Computed values

formula & symmetry & theory & result \\
\hline
RbZnRuBr$_{6}$ & P312 & r2SCAN+rVV10 & ab-plane hole mass 5.9 mₑ; m*$_{h}$,∥c 7.1 mₑ \\
La$_{5}$AlSi$_{2}$O$_{13}$ & Pm & DFT (r2SCAN) & effective mass of holes in the b direction 0.85 mₑ; hole mass 3° off the ab-plane normal 17 mₑ; m$_{h}$* (3° from a) 28 mₑ \\
RuCu$_3$K$_2$F$_{12}$ & No. 5 & DFT (r2SCAN) & m*$_{h}$,∥c 15 mₑ \\
C26H6F4N4S4 & P-1 & r2SCAN+rVV10 & m$_{h}$* (8° from a) 4.2 mₑ; hole mass 19° off the ab-plane normal 13 mₑ \\
GaCmTeO$_{6}$ & P$\bar{3}$1c & DFT (r2SCAN) & ab-plane hole mass 7.9 mₑ; m*$_{h}$,∥c 41 mₑ \\
Rb2AcPuTe4 & P2/m & r2SCAN+rVV10 & effective mass of holes in the b direction 1.9 mₑ; m$_{h}$* (5° from a) 7.1 mₑ; hole mass 5° off the ab-plane normal 19 mₑ \\
Tutton salt Tl$_{2}$Zn(SO$_{4}$)$_{2}$·6H$_{2}$O & - & DFT (r2SCAN) & hole mass 19° off [101] 6.3 mₑ; hole mass 3° off [10$\bar{1}$] 7.5 mₑ; effective mass of holes in the b direction 9.7 mₑ \\
Tl3Hg2ZnF9 & P-3m1 & DFT (r2SCAN) & ab-plane hole mass 1.0 mₑ; m*$_{h}$,∥c 1.1 mₑ \\
Rb$_{2}$CaNpTe$_{4}$ & P2/m & r2SCAN+rVV10 & m$_{h}$* (∥ a) 0.39 mₑ; effective mass of holes in the b direction 2.7 mₑ \\
Sr$_{2}$MgAsP & Cmc2$_{1}$ & r2SCAN+rVV10 & m$_{h}$* (∥ a) 0.36 mₑ; effective mass of holes in the b direction 1.6 mₑ; m*$_{h}$,∥c 1.8 mₑ \\
Ag$_{2}$InF$_{5}$ & Pnma & DFT (r2SCAN) & effective mass of holes in the b direction 3.2 mₑ; m$_{h}$* (∥ a) 29 mₑ \\
Ca$_{2}$CoPoO$_{6}$ & P2$_{1}$/c & r2SCAN+U & effective mass of holes in the b direction 2.0 mₑ; hole effective mass at 16 degrees from the crystallographic c direction 2.3 mₑ; m$_{h}$* (16° from a*) 2.6 mₑ \\
Pb$_{3}$TeO$_{4}$I$_{2}$ & Amm2 & DFT (r2SCAN) & effective mass of holes in the b direction 0.86 mₑ; m$_{h}$* (∥ a) 1.0 mₑ; m*$_{h}$,∥c 2.7 mₑ \\
Rb2YBiO4 & P2/m & DFT (r2SCAN) & m$_{h}$* (2° from a) 0.47 mₑ; effective mass of holes in the b direction 1.4 mₑ; hole mass 2° off the ab-plane normal 3.0 mₑ \\
ZnInSbF$_{6}$ & P3 & r2SCAN+rVV10 & ab-plane hole mass 2.9 mₑ; m*$_{h}$,∥c 2.7 mₑ \\
MgAl$_{2}$B$_{28}$ & P1 & DFT (r2SCAN) & hole mass 18° off [1$\bar{1}$$\bar{1}$] 0.65 mₑ; hole mass 28° off [111] 1.6 mₑ; hole mass 9° off [01$\bar{1}$] 3.0 mₑ \\